First-principles data

| Crystal | System | Functional | Remark | Result |
|---|---|---|---|---|
| gas-phase reaction MoCl4 + H2 → MoHCl3 + HCl | - | PBE0-D3(BJ) | not checked against measurements; oxidative addition wasn't searched | Δ‡H (one step, 298 K, from separated reactants) 116.3 kJ/mol; activation entropy at 298 K and 1 bar for a single step, relative to separated reactants -103 J/(mol K) |
| gas-phase reaction W(NEtMe)6 + H2O → W(NEtMe)5(OH) + HNEtMe | - | ωB97M(2)//PBE0-D3(BJ) | not checked against measurements; the barrier from the reactants' complex may be much higher | Δ‡H (one step, 298 K, from separated reactants) 186.2 kJ/mol |
| the gas-phase reaction TiCpEt3 → TiCpHEt2 + C2H4 | - | PBE0-D3(BJ) | not checked against measurements | ΔH‡ (298 K), one step 140.5 kJ/mol; molar entropy of activation for one step at 298 K and 1 bar -14 J/(mol K) |
| gas-phase protolysis Ir(acac)(CO)2 + CH3OH → Ir(CH3O)(CO)2 + Hacac | Hacac: acetylacetone (enol), acac: acetylacetonate | PW6B95-D3(BJ)//ωB97X-D3(BJ) | the same calculation in ωB97M-V missed its lab check on activation energies; the saddle lies below the separated products | H(TS) − H(separated reactants) at 298 K on the singlet (S = 0) surface 69.7 kJ/mol |
| the gas-phase reaction Sn(OEt)2 → SnH(OEt) + MeCHO | - | r2SCAN-D4//PBE0-D3(BJ) | not checked against measurements; the saddle lies below the separated products | ΔH‡ (298 K), one step 112.9 kJ/mol |
| reaction of SnCl₄ with HCOOH to form Sn(HCOO)Cl₃ and HCl in the gas phase | - | ωB97M-V//ωB97X-D3(BJ) | this method missed its lab check on activation energies | H(TS) − H(separated reactants) at 298 K on the singlet (S = 0) surface 42.9 kJ/mol |
| reaction of SiH₂I₂ with SiH₄ to form SiH₃SiH₂I and HI in the gas phase | - | PW6B95-D3(BJ)//ωB97X-D3(BJ) | not checked against measurements | H(TS) − H(separated reactants) at 298 K on the singlet (S = 0) surface 186.2 kJ/mol |
| gas-phase reaction La(OtBu)3 + H2O → La(OH)(OtBu)2 + tBuOH | - | PBE0-D3(BJ) | not checked against measurements; the saddle lies below the separated products; the reactants first form a complex; the barrier from the reactants' complex may be much higher | Δ‡H (one step, 298 K, from separated reactants) -65.0 kJ/mol; activation entropy at 298 K and 1 bar for a single step, relative to separated reactants -149 J/(mol K) |